Computed values

bare W(110), surface W atom (bonded to 10 W, and to 3 C of the adsorbate; 0.1 Å above the adsorbate-free surface's top heavy atom) beside intact adsorbed pyridine, coverage 0.88 per nm² by r²SCAN ΔSCF on r²SCAN+rVV10 geometries (remark: its lab check passed, but had no case like this) => core-level W 4f7/2 binding energy (from the Fermi level, calibrated to one measured line) 31.22 eV, core-level W 4f7/2 binding-energy shift (relative to the substrate's own line) -0.17 eV, initial-state part of the W 4f7/2 shift (relative to the substrate's own line) -0.07 eV, final-state (screening) part of the W 4f7/2 shift (relative to the substrate's own line) -0.10 eV